Calculated properties

| Crystal | Symmetry | Functional | Formation energy [eV/atom] |
|---|---|---|---|
| In₃AlGa₂Sb₆ | P31m | r2SCAN | -0.2 |